Relaxed structures from a DFT study of an In vacancy near the interface of Al2O3 on As-terminated In0.5Ga0.5As(001)

They can include metastable forms and reference structures, such as a clean host or a free molecule. Learned potentials proposed many of the starting structures, and made any amorphous part.

A periodic cell (Al58As56Ga24H4In23O81, charge -2, net moment 1 μB), relaxed in r2SCAN:
246
Lattice="11.849 0 0 0 11.7451 0 -0.5169 -0.4714 31.2563" pbc="T T T"
As 0.921 0.765 0.237
As 7.935 2.097 0.242
As 4.108 4.712 0.209
As 8.117 7.771 0.27
As 10.666 4.869 0.42
H 5.223 5.729 0.397
As 0.677 6.556 0.551
As 3.445 9.372 0.652
As 9.612 9.722 0.679
In 11.799 2.777 1.617
In 5.766 8.739 1.61
Ga 2.628 11.486 1.644
In 5.708 2.951 1.731
Ga 8.541 0.037 1.797
Ga 8.999 5.963 1.876
Ga 2.607 5.715 1.951
In 11.669 8.637 2.012
As 4.099 1.3 3.042
As 7.384 4.446 3.114
As 10.076 1.429 3.164
As 4.165 7.202 3.215
As 7.26 10.189 3.23
As 1.413 4.122 3.352
As 1.384 10.201 3.39
As 10.13 7.242 3.585
In 5.664 -0.068 4.688
Ga 2.841 2.708 4.743
Ga 8.713 2.924 4.661
In 5.722 5.736 4.72
Ga 2.777 8.64 4.735
In 11.607 0.003 4.815
Ga 8.668 8.768 4.808
In 11.644 5.531 4.928
As 7.346 1.362 6.093
As 4.184 4.216 6.177
As 1.443 7.141 6.193
As 7.292 7.239 6.181
As 4.11 10.169 6.17
As 10.04 10.214 6.243
As 1.404 1.449 6.305
As 10.105 4.011 6.368
Ga 8.712 5.674 7.554
In 11.672 8.652 7.624
Ga 8.756 0.012 7.703
In 5.778 2.765 7.651
Ga 2.727 5.604 7.677
In 5.715 8.704 7.676
Ga 2.75 11.625 7.674
As 10.267 1.595 8.82
As 1.26 3.966 8.801
As 4.173 1.3 9.134
As 7.336 4.282 9.11
As 4.106 7.158 9.06
As 10.052 7.157 9.069
As 1.389 10.14 9.125
As 7.367 10.184 9.082
In 11.561 -0.016 10.42
Ga 8.796 2.732 10.419
Ga 2.717 2.85 10.441
In -0.164 5.541 10.379
Ga 2.749 8.599 10.533
Ga 8.715 8.684 10.534
In 5.777 -0.16 10.609
In 5.694 5.724 10.559
As 1.383 1.365 11.944
As 1.335 7.087 11.934
As 7.395 1.4 11.995
As 4.104 4.224 12.03
As 10.077 4.185 11.997
As 7.309 7.212 11.991
As 4.168 10.033 11.987
As 10.102 10.18 11.989
Ga 2.77 -0.159 13.272
Ga 8.767 -0.043 13.44
Ga 8.677 5.689 13.357
In -0.184 8.627 13.423
In -0.161 2.777 13.542
In 5.79 2.825 13.502
Ga 2.667 5.655 13.451
In 5.749 8.622 13.571
As 4.132 1.238 14.771
As 9.973 7.133 14.839
As 1.424 10.214 14.79
As 4 7.096 14.928
As 7.421 10.255 14.871
As 7.319 4.403 15.026
As 10.137 1.325 15.116
As 1.384 4.224 15.127
In 5.625 -0.222 16.331
Ga 2.848 8.843 16.263
Ga 8.792 8.766 16.289
Ga 2.776 2.504 16.397
Ga 8.695 2.904 16.417
In 11.522 5.774 16.448
In 5.531 5.703 16.555
In -0.092 11.488 16.581
As 0.747 7.96 17.499
As 6.582 7.966 17.508
H 8.416 0.316 17.73
As 7.313 1.357 17.745
As 2.105 0.574 17.789
As 4.546 3.498 17.775
As 10.637 9.45 17.919
As 4.671 9.602 17.867
As 9.972 4.525 18.243
H 1.065 7.654 18.951
Al 2.989 3.978 19.432
O 9.605 -0.225 19.751
O 1.391 4.693 19.754
O 6.876 5.909 19.833
Al -0.187 3.778 19.855
Al 6.913 7.858 19.898
O -0.015 1.989 19.971
Al 8.634 5.723 19.971
Al 1.559 1.079 20.076
Al 7.462 1.759 20.162
O 6.937 9.629 20.191
O 4.51 0.39 20.324
O 8.766 7.501 20.407
Al 10.395 1.073 20.503
O 9.122 2.351 20.531
Al 8.324 10.687 20.514
O 3.81 5.189 20.557
Al 5.611 10.843 20.594
Al 4.497 2.016 20.721
O 2.722 2.529 20.666
O 6.114 2.822 20.704
O 7.117 0.187 20.935
Al 5.468 5.765 20.875
Al 2.12 5.869 21.037
O 5.448 7.532 21.087
O 1.127 -0.087 21.292
O 2.627 7.547 21.407
O 11.136 3.89 21.592
O 8.735 4.98 21.61
O 0.377 6.418 21.601
Al 9.838 8.267 21.658
O -0.313 8.921 21.846
O 9.12 9.893 21.884
Al 9.328 3.344 22.022
Al 4.141 8.342 22.006
O 4.73 10.06 22.006
O 10.491 0.762 22.286
O 6.232 5.151 22.408
Al 1.076 7.882 22.385
Al 0.643 10.431 22.376
O 4.413 2.689 22.481
Al 6.177 3.347 22.458
O 1.981 4.789 22.497
Al 0.179 5.012 22.627
O 7.795 2.578 22.666
Al 2.705 3.214 22.711
Al 7.916 5.922 22.922
O 9.283 7.186 22.992
O 1.928 9.427 23.033
Al 9.728 10.877 23.22
Al 11.409 1.868 23.339
O 1.234 2.449 23.3
Al 4.79 11.002 23.571
O 5.884 0.77 23.749
O 10.101 3.025 23.683
O 4.099 7.741 23.714
O 11.4 10.747 23.827
O 8.464 0.045 24.018
Al 7.464 1.503 24.026
O 3.527 0.538 24.111
O 1.232 7.325 24.081
O 7.083 7.087 24.224
O 6.104 3.173 24.312
O 11.437 5.197 24.314
Al 4.627 1.967 24.433
O 8.304 4.878 24.39
O 6.13 10.031 24.368
O 9.052 9.457 24.531
O 3.217 3.316 24.607
Al 8.806 7.735 24.628
Al 2.577 8.591 24.564
Al 5.387 7.202 24.784
O 3.764 9.991 24.844
Al 9.953 4.319 24.91
O -0.026 1.412 25.01
Al 7.711 10.465 24.965
Al 6.672 4.64 25.114
Al 1.526 2.41 25.205
O 5.109 5.497 25.267
Al 0.813 6.111 25.312
Al -0.137 -0.271 25.408
Al 3.018 -0.277 25.671
O 7.883 1.682 25.818
Al 3.592 4.63 25.808
O 2.468 5.915 25.932
O 1.354 10.753 25.932
O 9.567 6.979 25.961
Al 5.315 9.865 25.991
O 0.97 3.7 26.235
O 2.455 1.321 26.281
O 4.93 1.993 26.261
O 5.32 8.107 26.314
O 2.238 8.451 26.323
O 10.31 0.056 26.486
O 9.849 3.472 26.455
Al 9.512 1.683 26.615
O 7.107 10.261 26.598
Al 6.542 2.342 26.783
O 6.811 4.106 26.761
O 0.29 6.74 26.881
O 4.413 11.129 26.875
Al 10.58 7.557 27.257
O 11.14 9.262 27.266
Al 1.137 9.568 27.346
Al 3.487 2.052 27.548
O 3.495 3.873 27.452
Al 2.124 6.987 27.487
Al 1.094 3.681 27.976
Al 10.62 10.834 28
Al 5.19 7.631 28.052
O 3.823 6.534 28.244
Al 9.684 3.719 28.323
Al 7.69 10.02 28.266
O 9.37 1.944 28.38
O 6.888 2.024 28.44
Al 6.749 4.868 28.357
O 6.58 6.603 28.426
O 8.423 8.469 28.358
O 0.462 11.147 28.369
O 1.843 2.148 28.612
Al 4.74 11.228 28.649
O 11.347 4.108 28.69
O 1.66 5.319 28.698
O 1.764 8.46 28.663
O 9.04 11.125 28.721
O 8.456 4.929 28.765
O 10.348 6.759 28.847
O 4.684 9.169 28.78
O 4.449 1.351 28.902
Al 3.608 4.903 28.991
O 6.535 11.167 29.012
Al 8.445 6.878 29.128
Al 7.987 0.812 29.234
O 5.415 4.111 29.211
O 2.963 11.052 29.176
Al 1.54 0.476 29.366
Al -0.113 5.717 29.427
Al 3.043 9.291 29.603
Al 5.661 2.37 29.729
H 9.587 9.432 30.521

A periodic cell (Al58As56Ga24H4In23O81, charge -1), relaxed in r2SCAN:
246
Lattice="11.849 0 0 0 11.7451 0 -0.5169 -0.4714 31.2563" pbc="T T T"
As 0.902 0.786 0.245
As 4.108 4.741 0.229
As 7.938 2.116 0.252
As 8.116 7.802 0.277
As 10.649 4.906 0.437
H 5.219 5.765 0.406
As 0.667 6.582 0.556
As 3.442 9.41 0.662
As 9.612 9.752 0.682
In 11.784 2.81 1.619
In 5.77 8.779 1.594
Ga 2.623 11.525 1.646
In 5.704 2.98 1.736
Ga 8.553 0.077 1.805
Ga 8.988 6.005 1.897
Ga 2.592 5.747 1.955
In 11.682 8.68 1.999
As 4.071 1.365 3.049
As 7.361 4.482 3.135
As 10.079 1.466 3.185
As 4.147 7.248 3.201
As 7.259 10.232 3.218
As 1.407 4.149 3.357
As 1.367 10.256 3.389
As 10.155 7.286 3.582
In 5.654 -0.012 4.647
Ga 8.716 2.978 4.659
In 5.652 5.763 4.715
Ga 2.782 8.713 4.699
In 11.669 0.098 4.845
Ga 2.752 2.693 4.788
Ga 8.687 8.82 4.763
In 11.627 5.539 4.919
As 7.317 1.425 6.082
As 7.276 7.294 6.096
As 4.105 10.242 6.146
As 4.102 4.264 6.231
As 1.419 7.214 6.158
As 10.04 10.28 6.208
As 1.278 1.624 6.424
As 10.095 4.05 6.395
Ga 8.639 5.708 7.433
Ga 2.675 -0.027 7.55
In 5.753 2.825 7.649
Ga 2.859 5.905 7.643
In 11.674 8.737 7.588
In 5.815 8.858 7.555
Ga 8.774 0.095 7.651
As 10.284 1.648 8.81
As 9.895 7.301 8.937
As 4.315 7.308 9.014
As 4.077 1.4 9.102
As 7.349 4.309 9.086
As 1.421 10.182 9.082
As 7.356 10.325 9.058
As 1.645 4.88 9.658
In 11.575 0.002 10.358
Ga 8.736 2.684 10.377
In 11.113 5.603 10.411
Ga 2.841 8.648 10.409
In 5.739 5.738 10.544
Ga 8.633 8.768 10.493
In 5.689 -0.089 10.558
Ga 2.837 2.869 10.676
As 1.564 6.766 11.576
As 10.136 10.157 11.916
As 7.405 1.325 11.978
As 1.367 1.359 11.958
As 7.323 7.233 11.988
As 4.174 10.034 11.957
As 9.931 4.072 12.093
As 4.309 4.187 12.133
Ga 2.78 -0.184 13.246
In -0.196 8.52 13.296
Ga 8.802 -0.097 13.426
Ga 2.759 5.556 13.442
Ga 8.607 5.668 13.393
In 5.919 2.732 13.594
In -0.149 2.761 13.575
In 5.754 8.629 13.552
As 1.431 10.097 14.677
As 4.154 1.183 14.758
As 10.017 7.063 14.796
As 4.005 7.084 14.877
As 7.442 10.229 14.862
As 10.129 1.298 15.108
As 1.416 4.194 15.119
As 7.34 4.382 15.098
Ga 2.855 8.806 16.225
Ga 8.813 8.72 16.25
In 5.639 11.485 16.341
Ga 2.793 2.443 16.381
Ga 8.722 2.879 16.481
In 5.49 5.681 16.541
In 11.553 5.733 16.453
In -0.109 11.404 16.502
As 0.758 7.935 17.475
As 6.586 7.921 17.479
As 2.09 0.471 17.705
As 4.544 3.494 17.726
H 8.415 0.283 17.759
As 7.311 1.325 17.772
As 4.659 9.545 17.821
As 10.635 9.405 17.887
As 9.992 4.502 18.246
H 1.082 7.642 18.928
Al 3.003 3.946 19.41
O 9.632 -0.254 19.746
O 1.404 4.667 19.75
O 6.879 5.891 19.822
O -0.008 1.96 19.928
Al -0.165 3.748 19.861
Al 6.915 7.84 19.883
Al 1.557 1.026 20.002
Al 8.635 5.706 19.971
Al 7.453 1.736 20.199
O 6.946 9.617 20.166
O 4.548 0.335 20.314
O 8.773 7.484 20.393
Al 10.408 1.055 20.498
O 9.123 2.329 20.53
O 2.744 2.442 20.483
O 3.816 5.158 20.542
Al 8.35 10.662 20.504
Al 4.464 1.951 20.75
O 6.075 2.772 20.716
Al 5.657 10.824 20.658
Al 5.468 5.748 20.863
O 7.154 0.158 20.976
Al 2.131 5.839 21.029
O 5.45 7.518 21.073
O 1.127 -0.12 21.244
O 2.637 7.518 21.403
O 11.151 3.853 21.596
O 8.741 4.961 21.607
O 0.382 6.394 21.591
Al 9.845 8.24 21.656
O -0.306 8.896 21.831
O 9.128 9.866 21.879
Al 9.326 3.323 22.023
Al 4.145 8.319 22.012
O 4.75 10.034 22.032
O 10.505 0.759 22.283
O 6.225 5.129 22.394
Al 1.084 7.863 22.375
Al 0.648 10.413 22.354
O 4.354 2.677 22.475
Al 6.148 3.327 22.459
O 1.984 4.783 22.506
Al 0.175 4.999 22.628
O 7.78 2.567 22.656
Al 2.717 3.26 22.88
Al 7.909 5.9 22.921
O 9.281 7.163 22.987
O 1.937 9.412 23.019
Al 9.728 10.849 23.22
Al 11.407 1.864 23.348
O 1.239 2.446 23.35
Al 4.788 10.983 23.595
O 5.879 0.764 23.735
O 10.092 3.017 23.686
O 4.1 7.724 23.718
O 11.405 10.725 23.812
O 8.469 0.028 24.015
Al 7.467 1.484 24.018
O 3.531 0.522 24.139
O 1.229 7.317 24.075
O 7.08 7.077 24.214
O 6.077 3.165 24.306
O 11.437 5.183 24.316
O 8.291 4.86 24.39
O 6.134 10.032 24.39
Al 4.634 1.938 24.472
O 9.052 9.442 24.527
Al 8.802 7.718 24.623
Al 2.574 8.58 24.566
O 3.231 3.315 24.663
Al 5.39 7.194 24.792
Al 9.945 4.314 24.916
O 3.763 9.972 24.857
O -0.052 1.385 25.02
Al 7.721 10.456 24.982
Al 6.663 4.619 25.123
Al 1.489 2.373 25.262
O 5.11 5.491 25.284
Al 0.8 6.119 25.315
Al -0.153 -0.306 25.405
Al 3.014 -0.3 25.693
O 7.879 1.67 25.811
Al 3.601 4.635 25.855
O 2.448 5.895 25.941
O 1.346 10.736 25.933
O 9.564 6.959 25.954
Al 5.323 9.853 26.011
O 2.454 1.298 26.307
O 4.935 1.971 26.283
O 0.947 3.667 26.274
O 5.325 8.095 26.324
O 2.228 8.433 26.324
O 10.293 0.028 26.485
O 9.841 3.461 26.457
Al 9.512 1.666 26.613
O 7.114 10.254 26.613
Al 6.548 2.321 26.798
O 6.804 4.087 26.769
O 0.277 6.732 26.886
O 4.414 11.113 26.89
Al 10.563 7.547 27.261
O 11.132 9.25 27.266
Al 1.128 9.552 27.351
O 3.498 3.86 27.478
Al 2.111 6.973 27.496
Al 3.482 2.039 27.576
Al 1.08 3.666 28.011
Al 10.614 10.82 28.006
Al 5.184 7.617 28.063
O 3.816 6.517 28.243
Al 9.675 3.705 28.322
Al 7.691 10.006 28.283
O 9.37 1.928 28.377
Al 6.743 4.854 28.367
O 6.574 6.59 28.441
O 8.426 8.452 28.354
O 0.455 11.133 28.374
O 6.891 2.006 28.452
O 1.842 2.137 28.635
O 11.332 4.094 28.717
O 1.649 5.308 28.714
O 1.759 8.446 28.668
O 9.04 11.112 28.738
Al 4.739 11.215 28.666
O 8.451 4.914 28.772
O 4.677 9.155 28.789
O 4.451 1.337 28.922
O 10.338 6.747 28.851
Al 3.601 4.896 29.014
O 6.534 11.15 29.03
Al 8.44 6.867 29.137
Al 7.991 0.799 29.249
O 5.414 4.096 29.227
O 2.955 11.043 29.177
Al 1.53 0.463 29.377
Al -0.129 5.709 29.442
Al 3.034 9.283 29.607
Al 5.666 2.358 29.74
H 9.585 9.452 30.523

A periodic cell (Al58As56Ga24H4In23O81, charge -1), relaxed in r2SCAN:
246
Lattice="11.849 0 0 0 11.7451 0 -0.5169 -0.4714 31.2563" pbc="T T T"
As 0.927 0.666 0.215
As 4.132 4.693 0.16
As 7.968 2.026 0.265
As 8.128 7.642 0.319
As 10.616 4.699 0.421
H 5.296 5.641 0.39
As 0.609 6.386 0.572
As 3.44 9.221 0.606
As 9.677 9.516 0.857
In 11.794 2.654 1.598
In 5.601 2.768 1.591
In 5.766 8.672 1.602
Ga 2.576 11.297 1.616
Ga 8.888 5.748 1.837
Ga 8.59 11.687 1.798
Ga 2.66 5.68 1.895
In 11.657 8.304 2.245
As 4.09 1.13 2.989
As 7.183 4.323 3.003
As 10.108 1.342 3.17
As 1.611 3.929 3.221
As 4.176 7.164 3.217
As 7.268 10.124 3.223
As 1.333 10.061 3.414
As 9.847 6.822 3.834
Ga 8.615 2.883 4.435
In 5.744 -0.056 4.676
In 5.67 5.666 4.733
Ga 2.873 8.668 4.734
Ga 2.889 2.509 4.755
In 11.678 -0.042 4.851
Ga 8.567 8.726 4.866
In 0.42 5.382 4.968
As 9.812 4.882 5.566
As 7.396 1.442 6.08
As 4.123 4.173 6.175
As 7.102 7.311 6.218
As 10.011 10.196 6.2
As 4.119 10.259 6.161
As 1.279 1.565 6.322
As 1.565 7.25 6.289
Ga 2.686 -0.015 7.582
In 5.774 2.807 7.647
Ga 8.596 5.955 7.61
In 11.648 8.715 7.639
Ga 8.79 0.043 7.683
In 5.631 8.838 7.74
Ga 2.773 5.625 7.769
As 10.287 1.67 8.748
As 1.234 4.05 8.828
As 7.389 4.328 9.047
As 4.153 1.341 9.101
As 4.128 7.207 9.11
As 10.074 7.233 9.114
As 1.414 10.198 9.085
As 7.373 10.261 9.078
In 11.597 0.071 10.367
Ga 8.845 2.789 10.392
Ga 2.723 2.911 10.426
In -0.119 5.61 10.427
Ga 2.744 8.664 10.544
Ga 8.72 8.778 10.55
In 5.773 -0.079 10.602
In 5.757 5.772 10.558
As 1.4 1.426 11.928
As 7.411 1.478 11.965
As 10.092 4.242 11.991
As 4.13 4.279 12.003
As 1.34 7.181 11.959
As 7.339 7.276 11.993
As 4.184 10.094 11.974
As 10.131 10.279 11.96
Ga 2.786 -0.102 13.26
Ga 8.778 0.029 13.423
Ga 2.692 5.719 13.433
Ga 8.697 5.742 13.36
In -0.184 8.717 13.435
In -0.147 2.829 13.536
In 5.809 2.887 13.496
In 5.759 8.679 13.565
As 4.154 1.289 14.753
As 9.992 7.189 14.834
As 1.445 10.283 14.787
As 7.439 10.311 14.85
As 4.019 7.151 14.916
As 7.338 4.457 15.02
As 10.151 1.38 15.105
As 1.407 4.28 15.102
In 5.643 -0.173 16.32
Ga 8.805 8.82 16.282
Ga 2.864 8.896 16.255
Ga 2.8 2.562 16.378
Ga 8.715 2.957 16.416
In 11.548 5.823 16.44
In 5.544 5.754 16.546
In -0.077 -0.199 16.577
As 0.768 8.011 17.484
As 6.605 8.007 17.499
H 8.438 0.357 17.709
As 7.333 1.398 17.73
As 2.128 0.629 17.77
As 4.572 3.545 17.751
As 10.656 9.5 17.908
As 4.698 9.647 17.856
As 10.004 4.547 18.226
H 1.091 7.712 18.936
Al 3.013 3.978 19.426
O 9.609 -0.218 19.739
O 1.414 4.69 19.75
Al -0.165 3.778 19.846
O 6.894 5.912 19.818
Al 6.931 7.86 19.891
O 0 1.989 19.963
Al 8.653 5.727 19.962
Al 1.578 1.085 20.067
Al 7.473 1.765 20.151
O 6.951 9.628 20.191
O 4.511 0.383 20.326
O 8.785 7.503 20.4
Al 10.407 1.076 20.49
O 9.136 2.356 20.517
Al 8.334 10.69 20.507
O 3.83 5.182 20.561
Al 5.62 10.839 20.584
Al 4.51 2.002 20.743
O 2.745 2.531 20.667
O 6.118 2.819 20.702
O 7.124 0.192 20.918
Al 5.489 5.761 20.866
Al 2.14 5.861 21.037
O 5.466 7.528 21.077
O 1.148 -0.089 21.277
O 2.646 7.541 21.402
O 11.152 3.889 21.582
O 8.753 4.98 21.601
O 0.395 6.415 21.594
Al 9.854 8.268 21.653
O -0.296 8.92 21.837
O 9.136 9.894 21.875
Al 9.346 3.344 22.01
Al 4.161 8.335 21.998
O 4.752 10.053 22.004
O 10.504 0.76 22.273
O 6.252 5.149 22.402
Al 1.093 7.88 22.375
Al 0.664 10.43 22.361
O 4.429 2.68 22.493
Al 6.195 3.346 22.455
O 1.99 4.78 22.499
Al 0.19 5.012 22.619
O 7.813 2.576 22.656
Al 2.716 3.207 22.71
Al 7.938 5.919 22.916
O 9.305 7.183 22.989
O 1.946 9.424 23.025
Al 9.748 10.877 23.208
Al 11.423 1.857 23.334
O 1.252 2.428 23.304
Al 4.816 10.995 23.566
O 5.906 0.766 23.74
O 10.118 3.018 23.673
O 4.119 7.733 23.707
O 11.422 10.751 23.813
O 8.489 0.042 24.018
Al 7.486 1.498 24.017
O 3.55 0.528 24.111
O 1.25 7.32 24.074
O 7.103 7.082 24.219
O 6.127 3.166 24.311
O -0.396 5.19 24.312
Al 4.647 1.96 24.425
O 8.327 4.875 24.388
O 6.158 10.034 24.375
Al 2.598 8.586 24.549
O 9.077 9.455 24.526
O 3.231 3.306 24.609
Al 8.823 7.734 24.624
Al 5.407 7.192 24.775
O 3.788 9.98 24.84
Al 9.972 4.304 24.902
O -0.029 1.411 25.016
Al 7.741 10.463 24.972
Al 6.695 4.633 25.109
Al 1.538 2.398 25.205
O 5.131 5.488 25.267
Al 0.832 6.104 25.3
Al -0.123 -0.279 25.399
Al 3.037 -0.29 25.661
O 7.908 1.67 25.814
Al 3.613 4.619 25.8
O 2.485 5.902 25.927
O 1.369 10.742 25.919
O 9.566 6.989 25.976
Al 5.339 9.854 25.988
O 0.984 3.682 26.244
O 2.469 1.305 26.28
O 4.952 1.983 26.258
O 5.345 8.095 26.309
O 2.256 8.442 26.308
O 10.328 0.034 26.489
O 9.871 3.462 26.452
Al 9.543 1.667 26.6
O 7.139 10.24 26.608
Al 6.567 2.329 26.777
O 6.838 4.094 26.756
O 0.311 6.72 26.879
O 4.43 11.113 26.876
Al 10.608 7.541 27.252
O 11.157 9.245 27.273
Al 1.153 9.556 27.329
O 3.509 3.86 27.447
Al 3.508 2.039 27.535
Al 2.153 6.984 27.464
Al 1.114 3.66 27.982
Al 5.222 7.616 28.043
Al 10.643 10.819 28.004
O 3.846 6.526 28.23
Al 9.707 3.7 28.314
Al 6.774 4.849 28.35
Al 7.708 10.011 28.284
O 9.397 1.925 28.371
O 6.916 2.016 28.441
O 6.602 6.582 28.437
O 8.413 8.46 28.446
O 0.493 11.129 28.357
O 1.863 2.129 28.622
O 1.783 8.445 28.645
Al 4.764 11.214 28.644
O 11.365 4.097 28.701
O 1.679 5.309 28.706
O 9.07 11.103 28.744
O 8.482 4.911 28.768
O 10.371 6.749 28.849
O 4.717 9.153 28.778
O 4.467 1.336 28.891
Al 3.629 4.897 28.97
O 6.556 11.168 29.016
Al 8.462 6.847 29.137
Al 8.022 0.8 29.225
O 5.44 4.093 29.202
O 2.998 11.03 29.2
Al 1.57 0.449 29.358
Al -0.077 5.717 29.394
Al 3.071 9.261 29.583
Al 5.677 2.353 29.708
H 9.84 9.136 30.762

A periodic cell (Al58As56Ga24H4In23O81, charge -1), relaxed in r2SCAN:
246
Lattice="11.849 0 0 0 11.7451 0 -0.5169 -0.4714 31.2563" pbc="T T T"
As 0.927 0.721 0.234
As 7.959 2.064 0.247
As 4.126 4.69 0.211
As 8.142 7.717 0.29
As 10.659 4.814 0.42
H 5.231 5.716 0.411
As 0.669 6.496 0.542
As 3.459 9.326 0.649
As 9.636 9.671 0.694
In 11.802 2.732 1.61
In 5.792 8.703 1.588
Ga 2.639 11.444 1.635
In 5.73 2.914 1.705
Ga 8.555 -0.009 1.783
Ga 2.611 5.678 1.941
Ga 9.017 5.906 1.897
In 11.685 8.569 2.019
As 4.114 1.266 3.012
As 7.385 4.408 3.137
As 10.087 1.378 3.161
As 4.174 7.173 3.198
As 7.277 10.142 3.228
As 1.429 4.072 3.342
As 1.395 10.154 3.378
As 10.144 7.174 3.621
Ga 8.691 2.834 4.649
In 5.656 11.633 4.65
Ga 2.851 2.649 4.729
In 5.719 5.709 4.726
Ga 2.789 8.607 4.725
In 11.648 -0.023 4.807
Ga 8.682 8.734 4.816
In 11.707 5.471 4.949
As 7.299 1.336 6.08
As 4.162 4.202 6.163
As 1.447 7.131 6.206
As 7.294 7.207 6.187
As 4.116 10.146 6.152
As 10.043 10.212 6.225
As 1.386 1.466 6.297
As 10.034 4.017 6.368
Ga 2.748 -0.104 7.635
In 5.757 2.77 7.645
Ga 8.675 5.688 7.646
In 11.66 8.651 7.611
Ga 8.727 0.011 7.656
Ga 2.729 5.595 7.685
In 5.721 8.703 7.678
As 10.209 1.652 8.762
As 1.238 3.987 8.807
As 4.153 1.31 9.121
As 7.286 4.29 9.131
As 4.095 7.175 9.052
As 10.055 7.175 9.084
As 1.391 10.155 9.081
As 7.363 10.202 9.071
In 11.615 0.04 10.376
Ga 8.772 2.765 10.428
Ga 2.716 2.887 10.439
In -0.155 5.567 10.402
Ga 2.742 8.624 10.531
Ga 8.713 8.718 10.538
In 5.768 -0.138 10.6
In 5.671 5.767 10.585
As 1.385 1.409 11.938
As 1.333 7.122 11.934
As 10.109 10.248 11.941
As 7.387 1.416 11.986
As 4.096 4.249 12.034
As 10.072 4.209 11.99
As 7.311 7.245 11.988
As 4.164 10.055 11.973
Ga 2.769 -0.14 13.264
Ga 8.771 -0.014 13.437
Ga 8.675 5.714 13.359
In -0.19 8.677 13.406
In -0.174 2.803 13.547
In 5.794 2.853 13.502
Ga 2.659 5.682 13.455
In 5.746 8.651 13.573
As 4.133 1.261 14.753
As 9.976 7.169 14.819
As 1.422 10.243 14.779
As 4 7.121 14.915
As 7.422 10.282 14.859
As 7.323 4.427 15.022
As 10.134 1.347 15.113
As 1.377 4.251 15.117
In 5.624 -0.195 16.327
Ga 8.788 8.789 16.282
Ga 2.848 8.867 16.252
Ga 2.779 2.532 16.384
Ga 8.697 2.928 16.425
In 11.52 5.803 16.441
In 5.526 5.727 16.546
In -0.091 -0.232 16.579
As 0.75 7.984 17.484
As 6.587 7.981 17.498
H 8.417 0.331 17.718
As 7.315 1.374 17.741
As 4.555 3.524 17.745
As 2.116 0.592 17.768
As 4.675 9.618 17.848
As 10.638 9.472 17.907
As 9.986 4.531 18.23
H 1.07 7.68 18.936
Al 3.005 3.97 19.427
O 9.609 -0.224 19.738
O 1.406 4.685 19.747
Al -0.172 3.773 19.848
O 6.883 5.907 19.819
Al 6.921 7.856 19.892
O -0.005 1.984 19.958
Al 8.64 5.721 19.964
Al 1.571 1.075 20.064
Al 7.466 1.758 20.165
O 6.944 9.627 20.182
O 4.516 0.373 20.32
O 8.776 7.497 20.397
Al 10.404 1.071 20.493
O 9.13 2.35 20.519
Al 8.335 10.684 20.506
O 2.741 2.517 20.643
O 3.822 5.178 20.554
Al 5.625 10.837 20.603
Al 4.499 1.992 20.745
O 6.107 2.811 20.703
O 7.128 0.183 20.933
Al 5.479 5.759 20.868
Al 2.132 5.858 21.034
O 5.458 7.527 21.079
O 1.141 -0.097 21.274
O 2.639 7.536 21.403
O 11.146 3.885 21.582
O 8.743 4.974 21.601
O 0.389 6.41 21.596
Al 9.849 8.26 21.652
O -0.301 8.913 21.838
O 9.132 9.887 21.873
Al 9.339 3.339 22.013
Al 4.152 8.332 22.004
O 4.744 10.05 22.009
O 10.502 0.758 22.275
O 6.242 5.144 22.401
Al 1.087 7.874 22.381
Al 0.658 10.424 22.363
O 4.416 2.675 22.489
Al 6.184 3.342 22.457
O 1.988 4.78 22.496
Al 0.186 5.006 22.622
O 7.803 2.571 22.654
Al 2.715 3.213 22.737
Al 7.927 5.914 22.917
O 9.294 7.177 22.985
O 1.941 9.419 23.028
Al 9.741 10.867 23.211
Al 11.417 1.857 23.336
O 1.245 2.432 23.306
Al 4.804 10.99 23.573
O 5.897 0.761 23.741
O 10.11 3.017 23.674
O 4.111 7.73 23.712
O 11.415 10.744 23.815
O 8.479 0.036 24.012
Al 7.478 1.494 24.016
O 3.541 0.524 24.115
O 1.243 7.316 24.079
O 7.096 7.077 24.221
O 6.115 3.164 24.31
O -0.4 5.186 24.312
Al 4.64 1.953 24.433
O 8.316 4.869 24.386
O 6.145 10.025 24.371
O 9.067 9.45 24.524
O 3.227 3.306 24.613
Al 8.818 7.728 24.622
Al 2.589 8.582 24.559
Al 5.4 7.191 24.781
O 3.778 9.977 24.845
Al 9.964 4.308 24.904
O -0.029 1.403 25.013
Al 7.728 10.458 24.964
Al 6.685 4.63 25.113
Al 1.53 2.393 25.211
O 5.122 5.487 25.268
Al 0.825 6.101 25.309
Al -0.127 -0.285 25.4
Al 3.029 -0.292 25.67
O 7.899 1.67 25.811
Al 3.608 4.618 25.811
O 2.48 5.901 25.932
O 1.363 10.739 25.928
O 9.576 6.974 25.96
Al 5.33 9.853 25.992
O 0.98 3.681 26.243
O 2.465 1.305 26.283
O 4.945 1.976 26.261
O 5.336 8.094 26.315
O 2.249 8.438 26.319
O 9.863 3.46 26.45
O 10.321 0.035 26.484
Al 9.532 1.667 26.603
O 7.125 10.249 26.6
Al 6.559 2.328 26.777
O 6.824 4.093 26.759
O 0.305 6.72 26.886
O 4.423 11.112 26.88
Al 10.596 7.542 27.252
O 11.153 9.246 27.268
Al 1.149 9.553 27.341
Al 3.502 2.036 27.545
O 3.512 3.857 27.453
Al 2.144 6.975 27.479
Al 1.107 3.659 27.982
Al 10.634 10.819 27.998
Al 5.21 7.615 28.051
O 3.84 6.519 28.244
Al 9.698 3.703 28.312
Al 7.703 10.009 28.269
O 9.387 1.927 28.371
O 6.905 2.014 28.438
Al 6.762 4.848 28.357
O 6.595 6.583 28.434
O 8.421 8.455 28.384
O 0.478 11.13 28.368
O 1.858 2.129 28.62
O 11.358 4.094 28.694
O 1.678 5.3 28.702
O 1.779 8.443 28.66
O 9.058 11.108 28.728
Al 4.756 11.213 28.651
O 8.471 4.91 28.765
O 10.36 6.746 28.844
O 4.704 9.152 28.785
O 4.463 1.334 28.901
Al 3.623 4.888 28.987
O 6.551 11.159 29.014
Al 8.456 6.854 29.123
Al 8.008 0.799 29.223
O 5.429 4.093 29.217
O 2.982 11.033 29.191
Al 1.556 0.455 29.364
Al -0.088 5.712 29.4
Al 3.061 9.269 29.598
Al 5.676 2.351 29.72
H 9.609 9.374 30.535
